DFT results

SevenNet-0 (machine-learned potential) predicts that AlIn₅P₆ (No. 8) ([001] axis strained uniaxially by +3%) has an energy relative to the unstrained cell of 4.558 meV/atom and a uniaxial stress, positive in tension of 1.941 GPa.